compound & symmetry & method & result \\
\hline
La3MgIr8 & R3m & DFT (r2SCAN) & states at Fermi level with spin-orbit coupling 0.79 per eV per atom; cohesive energy with spin-orbit coupling 6.00 eV/atom \\
Ca3Pd2Pt & Cmmm & DFT (r2SCAN) & states at Fermi level with spin-orbit coupling 0.32 per eV per atom \\